Crystal & Symmetry & Case & Functional & Remark & Result \\
\hline
carbon (C) & Fd$\bar{3}$m & (Sn$_\text{C}$ + Mg$_\text{C}$) complex, lowest-energy structure taken separately for each charge & HSE06 & - & minimum principal component of the elastic dipole tensor, charge state -1, Fermi level at the valence band maximum (positive for expansion) 29.2 eV; middle eigenvalue of the elastic dipole tensor, charge state -1, E$_F$ at the valence band maximum (positive for lattice expansion) 73.4 eV; P$_{max}$(q = -1, E$_F$ = E$_{VBM}$), largest eigenvalue of the elastic dipole tensor (positive = expansion) 107.5 eV \\
diamond cubic Si & Fd-3m & Au on Si's site next to In on Si's site, in its lowest form at each charge & HSE06 & - & minimum principal component of the elastic dipole tensor, charge state +1, Fermi level at the valence band maximum (positive for expansion) 3.7 eV; middle eigenvalue of the elastic dipole tensor, charge state +1, E$_F$ at the valence band maximum (positive for lattice expansion) 7.2 eV; P$_{max}$(q = +1, E$_F$ = E$_{VBM}$), largest eigenvalue of the elastic dipole tensor (positive = expansion) 15.4 eV \\
4H-silicon carbide & P6$_3$mc & pair made of a vacant Si site and vanadium incorporated on the Si sublattice, lowest-energy structure taken separately for each charge & r²SCAN & the spin is unsure; not checked against measurements & minimum principal component of the elastic dipole tensor, charge state -1, Fermi level at the valence band maximum (positive for expansion) 3.2 eV; middle eigenvalue of the elastic dipole tensor, charge state -1, E$_F$ at the valence band maximum (positive for lattice expansion) 7.6 eV; P$_{max}$(q = -1, E$_F$ = E$_{VBM}$), largest eigenvalue of the elastic dipole tensor (positive = expansion) 8.6 eV \\
HfZrO4 & Pc & Mg on Hf's site next to a vacancy of O, an ordered alloy, in its lowest form at each charge & r²SCAN & not checked against measurements & minimum principal component of the elastic dipole tensor, charge state -2, Fermi level at the valence band maximum (positive for expansion) -5.3 eV; middle eigenvalue of the elastic dipole tensor, charge state -2, E$_F$ at the valence band maximum (positive for lattice expansion) -2.1 eV; P$_{max}$(q = -2, E$_F$ = E$_{VBM}$), largest eigenvalue of the elastic dipole tensor (positive = expansion) 4.4 eV \\
quartz (silica) & P3$_2$21 & (O$_\text{i}$ + Ge$_\text{Si}$) complex, lowest-energy structure taken separately for each charge & DD-r²SCAN & not checked against measurements & minimum principal component of the elastic dipole tensor, charge state -2, Fermi level at the valence band maximum (positive for expansion) 0.5 eV; middle eigenvalue of the elastic dipole tensor, charge state -2, E$_F$ at the valence band maximum (positive for lattice expansion) 10.1 eV; P$_{max}$(q = -2, E$_F$ = E$_{VBM}$), largest eigenvalue of the elastic dipole tensor (positive = expansion) 12.5 eV \\
cubic indium phosphide & F$\bar{4}$3m & (Sn$_\text{In}$ + O$_\text{P}$) complex, lowest-energy structure taken separately for each charge & HSE06 & the pair may not be bound & minimum principal component of the elastic dipole tensor, charge state +2, Fermi level at the valence band maximum (positive for expansion) -6.0 eV; middle eigenvalue of the elastic dipole tensor, charge state +2, E$_F$ at the valence band maximum (positive for lattice expansion) -5.5 eV; P$_{max}$(q = +2, E$_F$ = E$_{VBM}$), largest eigenvalue of the elastic dipole tensor (positive = expansion) 2.6 eV \\
α-alumina & R$\bar{3}$c & (H$_\text{i}$ + C$_\text{Al}$) complex, lowest-energy structure taken separately for each charge & r²SCAN & depends on the cell's size; not checked against measurements & minimum principal component of the elastic dipole tensor, charge state +2, Fermi level at the valence band maximum (positive for expansion) -2.1 eV; middle eigenvalue of the elastic dipole tensor, charge state +2, E$_F$ at the valence band maximum (positive for lattice expansion) 1.3 eV; P$_{max}$(q = +2, E$_F$ = E$_{VBM}$), largest eigenvalue of the elastic dipole tensor (positive = expansion) 33.4 eV \\
monoclinic zirconia & P2$_1$/c & (Mg$_\text{Zr}$ + Mg$_\text{Zr}$) complex, lowest-energy structure taken separately for each charge & r²SCAN & the pair may not be bound; not checked against measurements & minimum principal component of the elastic dipole tensor, charge state -4, Fermi level at the valence band maximum (positive for expansion) -3.5 eV; middle eigenvalue of the elastic dipole tensor, charge state -4, E$_F$ at the valence band maximum (positive for lattice expansion) 0.3 eV; P$_{max}$(q = -4, E$_F$ = E$_{VBM}$), largest eigenvalue of the elastic dipole tensor (positive = expansion) 16.0 eV \\
wurtzite AlN & P63mc & Zn on Al's site next to Zr on Al's site, in its lowest form at each charge & r²SCAN & not checked against measurements & minimum principal component of the elastic dipole tensor, charge state +1, Fermi level at the valence band maximum (positive for expansion) 14.1 eV; middle eigenvalue of the elastic dipole tensor, charge state +1, E$_F$ at the valence band maximum (positive for lattice expansion) 16.3 eV; P$_{max}$(q = +1, E$_F$ = E$_{VBM}$), largest eigenvalue of the elastic dipole tensor (positive = expansion) 16.5 eV \\
m-hafnium oxide & - & (H$_\text{i}$ + Sc$_\text{Hf}$) complex, lowest-energy structure taken separately for each charge & HSEsol & the pair may not be bound; not checked against measurements & minimum principal component of the elastic dipole tensor, charge state -2, Fermi level at the valence band maximum (positive for expansion) -1.1 eV; middle eigenvalue of the elastic dipole tensor, charge state -2, E$_F$ at the valence band maximum (positive for lattice expansion) 4.5 eV; P$_{max}$(q = -2, E$_F$ = E$_{VBM}$), largest eigenvalue of the elastic dipole tensor (positive = expansion) 15.8 eV \\
rutile stannic oxide & P42/mnm & Re-on-Sn substitution, most favourable atomic arrangement for each defect charge & HSE06 & the supercell may bias an open shell's anisotropy; not checked against measurements & minimum principal component of the elastic dipole tensor, charge state +2, Fermi level at the valence band maximum (positive for expansion) -9.8 eV; middle eigenvalue of the elastic dipole tensor, charge state +2, E$_F$ at the valence band maximum (positive for lattice expansion) -4.0 eV; P$_{max}$(q = +2, E$_F$ = E$_{VBM}$), largest eigenvalue of the elastic dipole tensor (positive = expansion) -3.8 eV \\
beta-gallium oxide & - & (O$_\text{i}$ + S$_\text{O}$) complex, lowest-energy structure taken separately for each charge & DD-r²SCAN & not checked against measurements & algebraically smallest eigenvalue of P$_{ij}$, the elastic dipole tensor, in the 0 charge state (positive if the crystal expands) 20.2 eV; median of the three elastic dipole tensor eigenvalues for the defect with charge 0 (positive when the crystal tends to expand) 22.8 eV; elastic dipole tensor, max. principal value (q = 0, > 0 for expansion) 31.7 eV \\
sinoite (disilicon dinitride oxide) & - & (N$_\text{O}$ + C$_\text{N}$) complex, lowest-energy structure taken separately for each charge & HSE06 & the supercell may bias an open shell's anisotropy; not checked against measurements & minimum principal component of the elastic dipole tensor, charge state -1, Fermi level at the valence band maximum (positive for expansion) 5.5 eV; middle eigenvalue of the elastic dipole tensor, charge state -1, E$_F$ at the valence band maximum (positive for lattice expansion) 8.7 eV; P$_{max}$(q = -1, E$_F$ = E$_{VBM}$), largest eigenvalue of the elastic dipole tensor (positive = expansion) 11.2 eV \\
zircon (ZrSiO$_4$) & - & (Vac$_\text{O}$ + La$_\text{Zr}$) complex, lowest-energy structure taken separately for each charge & DD-r²SCAN & not checked against measurements & minimum principal component of the elastic dipole tensor, charge state -1, Fermi level at the valence band maximum (positive for expansion) 13.2 eV; middle eigenvalue of the elastic dipole tensor, charge state -1, E$_F$ at the valence band maximum (positive for lattice expansion) 20.3 eV; P$_{max}$(q = -1, E$_F$ = E$_{VBM}$), largest eigenvalue of the elastic dipole tensor (positive = expansion) 21.4 eV \\
periclase (magnesium oxide) & - & (Li$_\text{Mg}$ + Li$_\text{Mg}$) complex, lowest-energy structure taken separately for each charge & HSE06 & the pair may not be bound; not checked against measurements & minimum principal component of the elastic dipole tensor, charge state -2, Fermi level at the valence band maximum (positive for expansion) 2.2 eV; middle eigenvalue of the elastic dipole tensor, charge state -2, E$_F$ at the valence band maximum (positive for lattice expansion) 2.6 eV; P$_{max}$(q = -2, E$_F$ = E$_{VBM}$), largest eigenvalue of the elastic dipole tensor (positive = expansion) 2.6 eV \\
hexagonal gallium nitride & - & (Be$_\text{i}$ + Cd$_\text{Ga}$) complex, lowest-energy structure taken separately for each charge & DD-r²SCAN & not checked against measurements & minimum principal component of the elastic dipole tensor, charge state +1, Fermi level at the valence band maximum (positive for expansion) 16.2 eV; middle eigenvalue of the elastic dipole tensor, charge state +1, E$_F$ at the valence band maximum (positive for lattice expansion) 19.4 eV; P$_{max}$(q = +1, E$_F$ = E$_{VBM}$), largest eigenvalue of the elastic dipole tensor (positive = expansion) 19.9 eV \\
cubic boron arsenide & - & S$_\text{i}$ defect, at the energy minimum of the migration path & PBEsol & not checked against measurements & algebraically smallest eigenvalue of P$_{ij}$, the elastic dipole tensor, in the 0 charge state (positive if the crystal expands) 6.8 eV; median of the three elastic dipole tensor eigenvalues for the defect with charge 0 (positive when the crystal tends to expand) 10.8 eV; elastic dipole tensor, max. principal value (q = 0, > 0 for expansion) 38.9 eV \\